According to HISS+SOC, the (001) surface of Li9BiSb2 (Immm) (6.9 Å film) has a calculated bandgap of 0.8 eV.